DFT results

formula  space group  case  theory  remark  result
PF3-covered Pt(111)  -  supercell area of 1.29 nm²  rev-vdW-DF2  -  coverage-averaged adsorption energy at 5.4/nm², per adsorbate, negative when stable -1.52 eV
wet-etch step in which aqueous F⁻ with NH4⁺ cleaves the Si-Si bond of SiH(SiH3)2-SiH3 (cluster model of Si)  -  associative route in 1 M pre-associated etchant with 3 extra explicit solvent waters  ωB97M-V/SMD//B3LYP-D4  this method missed its lab check  electronic energy of the pre-reaction complex with respect to the separated reactants -35.1 kJ mol⁻¹; ΔE_elec of TS1 (Si-F formation) vs. separated reactants 9.9 kJ mol⁻¹; electronic energy of adduct IM1 with respect to the separated reactants 1.6 kJ mol⁻¹; electronic energy of the second transition state relative to the separated reactants (Si-O forms and Si-Si breaks) 67.0 kJ/mol; electronic energy of the second intermediate (bond cleaved, new group on the central atom) relative to the separated reactants 53.6 kJ mol⁻¹; third-step (H transfer) transition-state electronic energy relative to the reactants at infinite separation 63.9 kJ mol⁻¹
OH adsorbed on hydroxylated bixbyite In2O3(111), with 3.4 bridging OH per nm²  -  molecular adsorption, coverage 0.56 nm⁻²  r2SCAN+rVV10  a bond of the surface opens  net atoms-in-molecules (Bader) charge on the adsorbate -0.67 e; vacuum level shift upon adsorption 0.16 eV; adsorbate spin magnetic moment from Hirshfeld partitioning (absolute value) 0.01 μB
OH-terminated amorphous SiO2 (4.1 OH nm⁻²)  -  band of the antisymmetric Si-O stretch of O bonded to two Si (one mode per cell) at the reacting site after the step O-H* + Si(nPr)Cl3 → O-Si(nPr)Cl2* + HCl, 1.5 nm² surface cell  rev-vdW-DF2  one small patch, and a learned potential made the glass; the product may have lower forms  d_avg of the bonds involved in the stretching mode 1.625 angstrom
La3Sn4  Cmcm, no. 63  r²SCAN geometry, a < b < c setting  r2SCAN with spin–orbit coupling  -  areal ballistic conductance for transport normal to the (001) plane 0.212 ×10¹⁵ S/m²; areal ballistic conductance for transport normal to the (100) plane 0.206 ×10¹⁵ S/m²; areal ballistic conductance for transport normal to the (010) plane 0.149 ×10¹⁵ S/m²; areal ballistic conductance for transport normal to the (110) plane 0.203 ×10¹⁵ S/m²; areal ballistic conductance for transport normal to the (101) plane 0.209 ×10¹⁵ S/m²; areal ballistic conductance for transport normal to the (011) plane 0.170 ×10¹⁵ S/m²
gas-phase DEA channel GaH(OH) + e⁻ → GaH + OH⁻  -  -  CCSD(T)//ωB97X-D3(BJ)  not checked against measurements  thermochemical threshold E_th(0 K) 1.14 eV
amorphous TiO2 with 4.1 OH per nm²  -  tetrakis(dimethylamido)titanium adsorbed on a full inhibitor layer of aniline (bound by aniline + OH* → C6H6N* + H2O; 2.7 per nm²), 1.46 nm² cell  transition-state theory on r2SCAN+rVV10  not checked against measurements; it binds more strongly between the inhibitors; one patch of a glass that a learned potential made; rates may be too high at low temperature; with estimated vibrations  activation energy of non-dissociative desorption at 250 °C (Arrhenius) 1.02 eV; log10 of the prefactor of molecular desorption in s⁻¹ at 250 °C 18.8; log10 of the molecular desorption rate constant in s⁻¹ at 150 °C 6.7; log10 of the molecular desorption rate constant in s⁻¹ at 250 °C 9.0; log10 of the molecular desorption rate constant in s⁻¹ at 350 °C 10.6
c-Si  -  substitutional Cu atom, charge 0, spin 1/2, about Cs symmetry, nucleus: Si with 3 Si at 2.32 to 2.39 Å and 1 Cu at 2.33 Å, 3.67 Å from the atom with the most spin  PBEsol on HSE06 geometries  not the lowest state that a search found; not HSE06's ground state; a mean over unlike nuclei or directions; may be spin-contaminated; sensitive to the k-mesh; rough, as it's sensitive to the k-mesh; the isotropic part lacks core polarization  ²⁹Si isotropic hyperfine coupling constant 10.9 MHz; anisotropic part b of the silicon-29 hyperfine interaction (where A∥ = a + 2b) 1.80 MHz
BN  F-43m, no. 216  γ-line for a rigid shift of 1/2[1-10] on the (111) plane, shuffle plane, 3% tension along the slip-plane normal, work done against that constant stress included  r²SCAN  not checked against measurements; the crystal is soft or unstable, so it depends on the cell's height  unstable SFE with both in-plane and out-of-plane relaxation 6067 mJ/m²; position of the unstable stacking fault as a fraction of the slip vector (normal and lateral relaxation) 0.5
amorphous Ta2O5 with 4.7 OH per nm²  -  reaction C2H3O2* + H2 → AcOH + H* at a full inhibitor layer of acetic acid (bound by AcOH + OH* → C2H3O2* + H2O; 3.9 per nm²), 1.27 nm² cell, gas at 10 Pa  transition-state theory on r2SCAN+rVV10  this method missed its lab check on layers' densities and losses; one patch of a glass that a learned potential made; the reference surface relaxed to a lower form; the slab has a lower form  log10 of the fraction of impinging molecules that react at 250 °C -17.2
Gd in place of Hf at the 180° domain wall on (010) in polar orthorhombic (Pca21) HfO2  -  with the tetragonal pattern kept and the polar layers in register, charge -1, defect at (0, 0, 0) of the non-polar parent's cell, one defect per 53 Å² of wall, wall moving with oxygen staying in its cation tetrahedron  LDA on r2SCAN+rVV10 geometries  not checked against measurements  domain-wall propagation barrier in the absence of the defect, at equal wall area 0.191 eV
HfO4Zr  Pc, no. 7  vacancy on the O sublattice, polar orthorhombic phase, Hf and Zr in alternate (001) planes, charge -1, spin 1/2, on the O site with 2 Hf and 2 Zr at a mean 2.19 Å, about C1 symmetry, nucleus: Zr with 6 O at 2.10 to 2.26 Å, 3.33 Å from the atom with the most spin  DD-PBE0 on HSE06 geometries  not checked against measurements  quadrupolar coupling constant of ⁹¹Zr -35.2 MHz
reaction Ir(acac)(CO)2(g) + N2H4(g) → Ir(s) + 1/2 C2H4(g) + 2 HCN(g) + 4 CO(g) + 7/2 H2(g)  -  acac: acetylacetonate  RPBE//rev-vdW-DF2  this method missed its lab check, putting depositions too far uphill  reaction energy without zero-point or thermal corrections 6.10 eV; Gibbs reaction energy at 200 °C, all gases at 1 bar each -0.54 eV; Gibbs reaction energy at 300 °C, all gases at 1 bar each -1.67 eV; Gibbs reaction energy at 400 °C, all gases at 1 bar each -2.81 eV
GaInO4Zn  R3m, no. 160  substitutional Ir impurity at the Zn site  HSE06  spin-orbit coupling matters here, and is left out; less sure for a partly filled d or f shell; the host's gap may be too narrow  (+3/+2) thermodynamic transition level above the valence band edge 1.37 eV; (+3/+2) thermodynamic transition level below the conduction band edge 1.67 eV; (+2/+1) thermodynamic transition level above the valence band edge 1.96 eV; (+2/+1) thermodynamic transition level below the conduction band edge 1.08 eV
hydroxylated monoclinic ZrO2(-111), with 4.5 bridging OH per nm²  -  reaction C6H11* + H2 → C6H12 + H* at a full inhibitor layer of 3-hexyne (bound by hexyne + H* → C6H11*; 3.0 per nm²), 1.33 nm² cell, gas at 10 Pa  transition-state theory on optB88-vdW//r2SCAN+rVV10  r2SCAN+rVV10 missed its lab check on layers' densities and losses; the adsorbed and transition states count from slightly different forms of the surface; the reference surface relaxed to a lower form; with estimated vibrations  log10(net TOF / s⁻¹) at 150 °C, without competing reactions -30.5; log10(net TOF / s⁻¹) at 250 °C, without competing reactions -24.3; log10(net TOF / s⁻¹) at 350 °C, without competing reactions -20.1; log10(net TOF / s⁻¹) at 450 °C, without competing reactions -17.0
the gas-phase dissociative electron attachment e⁻ + Sb(CF3)2 → Sb(CF3)⁻ + CF3  -  -  B2GP-PLYP-D3(BJ)//ωB97X-D3(BJ)  not checked against measurements  thermochemical threshold E_th(0 K) 0.31 eV
isolated neutral K–Zr diatomic system  -  lowest state identified, spin-unrestricted SCF  scalar-relativistic Hartree-Fock  unlike r2SCAN's  number of excess majority-spin electrons at a distance of 0.25 Å 3; number of excess majority-spin electrons at a distance of 0.4 Å 3; number of excess majority-spin electrons at a distance of 0.45 Å 3; number of excess majority-spin electrons at a distance of 0.5 Å 3; number of excess majority-spin electrons at a distance of 0.7 Å 3
interstitial H in amorphous Ga2O3  -  charge -1, as a hydroxyl whose O is bonded to Ga at 1.98 Å, Ga at 2.01 Å, with the next O 2.1 Å from H  r²SCAN  a learned potential made the glass; this method's wavenumbers just missed their lab check  harmonic vibrational frequency of the O-H stretch 3645 cm⁻¹; O–H bond length 0.970 angstrom; Bader charge of H 0.58 e
process BCl(NH2)2(g) + e⁻ → B(NH2)2(g) + Cl⁺(g) + 2e⁻  -  -  ωB97M-V//ωB97X-D3(BJ)  not checked against measurements  thermochemical threshold E_th(0 K) 18.38 eV
lithium in place of an tungsten atom in amorphous W2N  -  averaged over the different sites  RPBE on r2SCAN geometries  not checked against measurements; a learned potential made the glass; some hops differ from the host atom's; sites were chosen for an easy hop of the host's atom  energy gained on bringing a W vacancy from far away to a neighbouring site 0.12 eV; E_a(vacancy hop) − E_a(W self-hop), from barrier difference minus vacancy binding -1.61 eV
Ti(N(CH3)2)2Cl2* + Al(C2H5)2* → Ti(N(CH3)2)2Cl* + Al(C2H5)2Cl* on the Al-terminated Al3Ti(110) surface  -  -  harmonic transition-state theory on optB88-vdW//rev-vdW-DF2  the same calculation in rev-vdW-DF2 missed its lab check on barriers  log10 of the forward rate constant in site⁻¹ s⁻¹ at 200 °C and unit coverages 6.0; log10 of the forward rate constant in site⁻¹ s⁻¹ at 300 °C and unit coverages 7.1; log10 of the forward rate constant in site⁻¹ s⁻¹ at 400 °C and unit coverages 7.9; log10 of the reverse rate constant in s⁻¹ at 300 °C, per site at unit coverages 6.6
decomposition of chemisorbed or physisorbed CH3C(CH2)N to surface-bound CH3C(CH)N and H on Co/Si-terminated CoSi(100)  -  -  rev-vdW-DF2  -  C-H bond length in the transition state (breaking bond) 1.69 angstrom; magnitude of the TS imaginary frequency with the slab atoms held fixed 651 cm⁻¹; net adsorbate charge at the transition state from Bader analysis -1.57 e; zero-point energy contribution to the forward activation barrier -0.11 eV
pyrite-type PdSb2  -  at the r2SCAN equilibrium geometry  HSE06  -  areal ballistic conductance for transport normal to the (001) plane 0.234 ×10¹⁵ S/m²; areal ballistic conductance for transport normal to the (110) plane 0.239 ×10¹⁵ S/m²; areal ballistic conductance for transport normal to the (111) plane 0.240 ×10¹⁵ S/m²
Pt2CdZn  P4/mmm  -  PBEsol + Boltzmann transport  the same calculation in r2SCAN missed its lab check  phonon-limited electrical resistivity along a at 673 K 8.60 μΩ cm; ρ_c(673 K), phonon-limited 5.86 μΩ cm; orientationally averaged phonon-limited resistivity at 673 K 7.44 μΩ cm
Si–O bond cleavage in Si(OSiH3)2Cl-OSiH3 (a cluster model of SiO2) by HF together with H3O⁺ in aqueous solution  -  associative route in 1 M pre-associated etchant with 3 extra explicit solvent waters  r2SCAN-D4/SMD//B3LYP-D4  this method missed its lab check  G(reactant complex) − G(separated reactants) at 25 °C 42.5 kJ mol⁻¹; ΔG at 25 °C from the separated reactants to the first transition state (Si–F bond formation with hydrogen transfer) 72.5 kJ mol⁻¹; free-energy difference at 25 °C (first intermediate, an adduct, minus separated reactants) 60.0 kJ mol⁻¹; G(INT2, adduct) − G(separated reactants) at 25 °C 55.9 kJ mol⁻¹; ΔG of the product complex vs. separated reactants (25 °C) 33.1 kJ mol⁻¹
surface-bound NiF on silicon-terminated NiSi2(111)  -  -  r2SCAN+rVV10//rev-vdW-DF2  the same calculation in rev-vdW-DF2 missed its lab check  ΔE_f (vs. Ni(s), HF(g), H2(g)) -0.18 eV
a-Si2N2O  -  reaction Si-O + HCl → Si-Cl + H-O of one molecule with one Si-O bond, single reaction site chosen for low E_TS and low E_product, 1.63 Å bond, first shell of attacked Si: 3 O and 1 N, of leaving O: 2 Si, θ(Si–O–Si) = 120°  PBE0-D3(BJ) on r2SCAN+rVV10 geometries  a learned potential made the glass; the attacked bond doesn't fully break  calculated E_g (Γ point, TS) 5.89 eV; calculated band gap E_g of the simulation cell (Γ point, product) 6.00 eV
polar orthorhombic (Pca21) ZrO2 with Sc on 9.38% of the cation sites and V on 9.38% of the cation sites  -  stress-free, one quasi-random Zr26Sc3V3O64 cell, single domain, axis 1 the long one and 3 along the polarization as counted from fluorite  r2SCAN+rVV10  -  clamped-ion elastic constant C33 428 GPa
CSi  P6_3mc, no. 186  polytype 4H, shear plane (0001), shear direction [1-100], other σ_ij = 0  HSE06 on r2SCAN geometries  the same calculation in r2SCAN missed its lab check  theoretical shear strength estimated at the r2SCAN peak-stress strain 33.7 GPa
a shorted capacitor of monoclinic (P21/c) ZrO2 (001) between Ti-ended TiN(111) electrodes  -  8 cation planes thick, clamped to the polar phase's lattice, twofold axis a along the polar phase's long axis, rock-salt TiN strained to fit the film, abrupt single-domain model  RPBE on r2SCAN+rVV10 geometries  not checked against measurements  excess energy over the otherwise identical capacitor with a polar film -68 meV per formula unit; part of the energy relative to the polar capacitor that comes from the two interfaces and the field 0.03 J/m²
Zn-doped rocksalt GaN with 6.25% cation substitution and charge-compensating vacancies on 2.08% of the nitrogen sites  -  zero external stress, random alloy modelled by one Ga45Zn3N47 SQS  r2SCAN+rVV10  this method missed its lab check  energy referenced to the wurtzite polymorph 800.0 meV per formula unit
gaseous GeF(dmamp)⁻  -  doublet, rearranged, anion of: (1-dimethylamino-2-methyl-2-propoxo)fluorogermanium  ωB97X-D3(BJ)  the ion is at best metastable  distance between the germanium and fluorine atoms 1.863 angstrom; distance between the germanium and oxygen atoms 1.876 angstrom; distance between the germanium and nitrogen atoms 4.440 angstrom